First-principles data

| Crystal | Space group | System | Functional | Remark | Result |
|---|---|---|---|---|---|
| InGaP2 | R-3m | - | r²SCAN | - | cell parameter a 3.997 Å; lattice parameter c 40.11 Å |
| trigonal AlSiCN | P3m1 | (11-20) surface, 10.8-Å-thick slab | HSE | - | E_vac − E_VBM 5.77 eV |
| tetragonal Au4Al | I4/m | neutral Al antisite on the Au site (Al_Au), 25-atom host supercell | WC | - | density of states N(E) averaged over approximately E_F ± 0.4 eV 0.263 states/eV per atom |
| tetragonal Hf2MnPd9 | P4/mmm | Nb replacing Hf (Nb_Hf), 1/4 substitution | r²SCAN | - | substitution energy E_sub 1.58 eV |
| InNiBi | F-43m | (110) surface, 6.7 Å film | LDA | - | E_surf 0.90 J/m2 |
| Zr3IrN | Cmcm | neutral N vacancy, 30-atom cell | r2SCAN+SOC | - | density of states N(E) averaged over approximately E_F ± 0.4 eV 0.618 states/eV per atom |
| orthorhombic ordered Ge1.5Si15.5Ga | Fmm2 | middle impurity pair | r²SCAN | doubtful | pair interaction energy E_int (negative values indicate attraction) 0.014 eV |
| orthorhombic YGa2AlN4 | Pmm2 | neutral Al antisite on the Y site (Al_Y), 32-atom host supercell | HSE | - | average outward relaxation of the first-neighbor shell around the defect -0.251 Å; maximum displacement of a host atom from its unrelaxed position 0.330 Å |
| Zn7Ga3 | P-1 | neutral Ga-on-Zn antisite (site 3 of 4), 30-atom cell, Zn-rich | HSE | doubtful: it includes the strain energy of another functional's geometry | E_f 0.03 eV |
| TiMo3Ga2C2 | P3m1 | W substituting for Mo (site 2 of 3), 1 in 12 | GGA-PBEsol | - | cell parameter a 3.027 Å; lattice parameter c 13.11 Å; ⟨d_NN⟩ (dopant site, 3-fold coordination) 2.097 Å; volume change per atom 0.045 % |
| rhombohedral BaCuZn2 | R-3m | (11-20) surface, 4.3-Å-thick slab | r²SCAN | - | work function Φ 2.80 eV |
| trigonal Mg3Pd4Al2 | P-3m1 | neutral Mg antisite on the Al site (Mg_Al), 36-atom host supercell, chemical potentials taken from the elemental phases | r²SCAN | - | E_f 0.41 eV |